r2SCAN+rVV10 with HSE06 band edges run on SrSn(010) on a trigonal SiO2(01-11) substrate (remark: this method failed a lab check: a barrier's change between two metals on one substrate) finished: electron barrier = 3.59 eV, hole barrier = 4.27 eV
r2SCAN+rVV10 run on P63/mmc Ti2InN(0001) on Fm-3m Rb2O(111) (remark: this method failed a lab check: work of separation) finished: work of separation = 0.523 J/m²